Computed values

| compound | case | theory | remark | ε(+2/+1) − E_VBM(β-Ga2O3) [eV] | transition level below conduction band of β-Ga2O3 (+2/+1) [eV] | Et − Ev (+2/+1), a-SiO2 [eV] | thermodynamic transition level (+2/+1), energy below the conduction band minimum of amorphous SiO2 [eV] |
|---|---|---|---|---|---|---|---|
| an O vacancy near the interface of amorphous SiO2 on β-Ga2O3(-201) | 0.9 Å into the β-Ga2O3 from interface 2, at a site bonded to 3 Ga | HSE06 | one site in one model; a metastable level; not converged with the cell's size; this method missed its lab check | 2.91 | 1.28 | 3.28 | 4.19 |